| formula | symmetry | system | theory | remark | highest-frequency Γ mode without LO–TO splitting [cm-1] |
|---|---|---|---|---|---|
| ScZrV2Bi2 | I4mm | lattice parameters set to ScZrV2Sb2 values | DFT-PBEsol | without LO-TO splitting | 298 |
| Ba2OsBiO6 | R-3 | at 6 GPa | HISS | not the ground state; without LO-TO splitting | 826 |
| MoCo3 | Pm-3m | - | DFT-PBEsol | without LO-TO splitting | 251 |
| Hf3InN | Pm-3m | on the lattice of Ti3InN | DFT-HSE06 | without LO-TO splitting | 676 |
| HfMoB4 | P6/mmm | - | PET-OMAD-S (machine-learned potential) | without LO-TO splitting | 778 |
| Ta2Pb | I4/mmm | - | DFT-r2SCAN | without LO-TO splitting | 162 |
| MgHfIr2 | Fm-3m | - | DFT-PBEsol | without LO-TO splitting | 316 |
| Cs2LiIrBr6 | P-3m1 | - | DFT-r2SCAN | without LO-TO splitting | 269 |